wurtzite ZnO [P6_3mc], point defect Ru_Zn, charge 0, spin 2, about Cs symmetry, nucleus: O with 4 Zn at 1.97 to 1.98 Å, 3.59 Å from the atom with the most spin
functional: DD-PBE0 on HSE06 geometries
a_iso(¹⁷O): -0.55 MHz
electron–nuclear dipolar coupling constant T for ¹⁷O (A∥ = A_iso + 2T): -0.33 MHz
¹⁷O NQCC: -0.25 MHz
Voronoi atomic spin population ρ: 0.004 electrons

Ta5N6 [P6_3/mcm], point defect Hf_i
functional: r2SCAN
remark: not checked against measurements; the ideal crystal is unstable in this method; it pushes an atom of Ta off its site
solution energy of Hf relative to bulk Hf: -0.28 eV

amorphous SiO2 on monolayer MoS2, Mo atom (bonded to 5 S at 2.35 to 2.39 Å; 4.1 Å from the defect's centre; 3.0 Å into the monolayer MoS2 from the other interface) at an S vacancy with added 2 F (charge -1; spin moment 1 μB; 0.7 Å into the monolayer MoS2 from the interface) in a stack
functional: HSE06 on HSE06+D3(BJ) geometries
remark: one small model of the interface; includes a wider rearrangement of the stack; atoms move off their sites
ground-state Mo partial charge from intrinsic atomic orbitals: 0.47 e

non-crystalline In-Ga oxide of metal composition In:Ga = 2:1, O atom (neighbours In at 2.09 Å (which has 5 O), In at 2.10 Å (5 O), In at 2.23 Å (6 O); 2.7 Å from the defect) at an O vacancy holding one H (charge +1; as H on metal; the missing O was bonded to 2 In and 1 Ga; nearest metals Ga at 2.0 Å, In at 2.1 Å, In at 2.2 Å, In at 3.4 Å and In at 3.6 Å)
functional: r2SCAN
remark: such values missed their lab check; a learned potential made the glass; includes a lasting rearrangement of the glass
¹⁷O quadrupole coupling C_Q (eQV_zz/h): 5.26 MHz
asymmetry η_Q of the quadrupole coupling tensor: 0.74

pristine monoclinic HfO2(001), etch step *HfF3 + HF(g) → *HfF3-F + H (on 1 OH), where F is shared with Hf (HF splitting its H-F bond; once the site has reacted with 3 HF), cell area 1.06 nm²
functional: ωB97M-V//r2SCAN+rVV10
remark: not checked against measurements; the surface is metastable, as it has a lower form
E_ads of the reactant prior to reaction (more negative = stronger binding): -0.59 eV
energy change from the separated reactants to the product: -1.30 eV

Si3N4/GaN (polar faces), Ga atom (bonded to 3 N at 1.86 to 1.87 Å; 2.4 Å from the defect's centre; 4.1 Å into the GaN from the interface at the N face (000-1) of GaN) at an N vacancy (charge +3; 3.3 Å into the GaN from the interface at the N face (000-1) of GaN) in a stack
functional: HSE06
remark: one small model of the interface
ground-state Ga partial charge from intrinsic atomic orbitals: 0.89 e

aqueous conversion of [CuBr2(H2O)3] (square pyramidal, doublet) to [CuBr2(H2O)2] (square planar, doublet), any H2O consumed or released counted as liquid water
functional: ωB97M-V/SMD//B3LYP-D4 with no outer waters
remark: not checked against measurements
standard Gibbs energy change at 25 °C: 2.2 kJ mol⁻¹

single Nb atom adsorbed at the B step edge (triangular microfacet) of Pd(111)
functional: transition-state theory on PBEsol
remark: the same calculation in r2SCAN+rVV10 missed its lab check on barriers; the adatom is metastable, as it's lower once it enters or rearranges the surface; the program warned about an electronic state; the prefactor is assumed, and may be tenfold off
Γ_edge per path for hops along the step foot at 25 °C: 730000 s⁻¹
Γ_edge per path for hops along the step foot at 100 °C: 1.6e+07 s⁻¹
Γ_edge per path for hops along the step foot at 250 °C: 5.7e+08 s⁻¹
Γ_edge per path for hops along the step foot at 400 °C: 4.1e+09 s⁻¹

α-AlF3(01-12) plus one AlF3 unit, reaction Al* + 3 F* + THF(g) → AlF3(THF)(g) at the added Al atom (originally bonded to 5 F), cell area 1.92 nm²
functional: RPBE//r2SCAN+rVV10
remark: not checked against measurements
total reaction energy per atom removed: 0.57 eV

a-In–Ga–Zn–O with cation ratio In:Ga:Zn = 4:1:1, In atom (bonded to 6 O; 3.79 Å from the defect) at an O vacancy (charge 0; the missing O was bonded to 3 In; nearest metals In at 1.5 Å, In at 2.3 Å, In at 2.8 Å, In at 3.8 Å and In at 3.9 Å)
functional: r2SCAN
remark: such values missed their lab check, which had only other elements; a learned potential made the glass; includes a lasting rearrangement of the glass; the sign means little, as η is near 1
C_Q (e²qQ/h) of ¹¹⁵In: 191 MHz
asymmetry η_Q of the quadrupole coupling tensor: 0.93

glassy HfOF2, reaction HfH4* → Hf vacancy + HfH4(g) at a top Hf atom (originally bonded to 6 F), cell area 1.39 nm²
functional: RPBE//r2SCAN+rVV10
remark: not checked against measurements; one site of one small amorphous model
energy cost of releasing the etch product from the surface into the gas phase: 2.80 eV

wurtzite AlN [P6_3mc], Li_Al-S_N, q = +2, S = 3/2, approximately C_3v symmetry
functional: HSE06
remark: the ground state is unsure
total spin population on the Al atoms: 0.04 electrons
total spin population on the Li atoms: 0.10 electrons
total spin population on the N atoms: 2.69 electrons
total spin population on the S atoms: 0.17 electrons